tetragonal CdZrN2 (space group I41/amd)
functional: LDA
Debye temperature from elastic wave velocities: 489.5 K

tetragonal BaScGeF (space group P4/nmm), same cell size and shape as BaScSiF
functional: PBEsol
theoretical min. direct gap: 0.497 eV

trigonal Au3PdIn2 (space group P3m1)
functional: HSE06
DOS near E_F (about ±0.2 eV): 0.269 states/eV per atom

tetragonal CaIn2As (space group P4/mmm)
functional: r²SCAN
cell volume per atom: 25 Å^3/atom

tetragonal YScPt2 (space group P4/mmm)
functional: r²SCAN
cell volume per atom: 19 Å^3/atom

orthorhombic MnFe5Co6 (space group Cmmm)
functional: PBEsol
remark: doubtful
E_form: 0.0 eV atom⁻¹

TaNbNiAl5 (space group Pmm2)
functional: MACE-MPA-0 (machine-learned potential)
cell volume per atom: 15 Å^3/atom

Rb3MnO4 (space group I-42m), at 0.5 GPa
functional: PET-OMat-S (machine-learned potential)
cell volume per atom: 21 Å^3/atom

trigonal Fe2Pd (space group P-3m1), same cell size and shape as Fe2Ni
functional: HSE06
DOS near E_F (about ±0.2 eV): 0.373 states/eV per atom
near-E_F spin polarization: -30.36 %
highest spin moment of any atom: 3.333 μB

CBrN (space group I4mm)
functional: DSH
theoretical energy band gap: 8.7 eV

tetragonal NaCu2VS4 (space group P-42m), +2.4% axial strain along [110] at fixed cross-section
functional: GLLB-SC
remark: doubtful
harmonic average of the effective mass of holes over crystal directions: 0.824 m0

rhombohedral TmInTe2 (space group R-3m)
functional: HSE06
DOS near E_F (about ±0.2 eV): 1.028 states/eV per atom
near-E_F spin polarization: -65.66 %
highest spin moment of any atom: 1.246 μB